| formula | space group | functional | G [GPa] | Young's modulus (Y) [GPa] |
|---|---|---|---|---|
| Al6LuSc | Fm-3m, No. 225 | r2SCAN meta-GGA | 77 | 181 |
| B3NiW3 | Cmcm, No. 63 | r2SCAN meta-GGA | 215 | 535 |